crystal & case & method & result \\
\hline
free pair of neutral neon and sodium atoms & minimum-energy electronic state among those found & scalar-relativistic r²SCAN & highest occupied molecular orbital energy at a separation of 0.8 Å -3.70 eV; highest occupied molecular orbital energy at a separation of 0.9 Å -3.25 eV; highest occupied molecular orbital energy at a separation of 1 Å -2.92 eV; highest occupied molecular orbital energy at a separation of 1.1 Å -2.86 eV; highest occupied molecular orbital energy at a separation of 1.2 Å -2.83 eV; highest occupied molecular orbital energy at a separation of 1.3 Å -2.81 eV \\
free pair of neutral chlorine and tantalum atoms & minimum-energy electronic state among those found & scalar-relativistic r²SCAN & highest occupied molecular orbital energy at a separation of 1.3 Å -4.05 eV; highest occupied molecular orbital energy at a separation of 1.4 Å -3.73 eV; highest occupied molecular orbital energy at a separation of 1.5 Å -3.61 eV; highest occupied molecular orbital energy at a separation of 1.6 Å -3.62 eV; highest occupied molecular orbital energy at a separation of 1.8 Å -3.83 eV; highest occupied molecular orbital energy at a separation of 2 Å -3.57 eV \\
an isolated pair of neutral S and In atoms & lowest electronic state found & scalar-relativistic r²SCAN & highest occupied molecular orbital energy at a separation of 0.7 Å -3.41 eV; highest occupied molecular orbital energy at a separation of 0.8 Å -3.33 eV; highest occupied molecular orbital energy at a separation of 0.9 Å -3.57 eV; highest occupied molecular orbital energy at a separation of 1 Å -3.77 eV; highest occupied molecular orbital energy at a separation of 1.1 Å -3.94 eV; highest occupied molecular orbital energy at a separation of 1.2 Å -4.15 eV \\
neutral Mo atom interacting with a second neutral Mo atom in vacuum & minimum-energy electronic state among those found & scalar-relativistic r²SCAN & highest occupied molecular orbital energy at a separation of 1.3 Å -3.73 eV; highest occupied molecular orbital energy at a separation of 1.4 Å -3.83 eV; highest occupied molecular orbital energy at a separation of 1.5 Å -3.95 eV; highest occupied molecular orbital energy at a separation of 1.6 Å -4.09 eV; highest occupied molecular orbital energy at a separation of 1.8 Å -4.45 eV; highest occupied molecular orbital energy at a separation of 2 Å -4.74 eV \\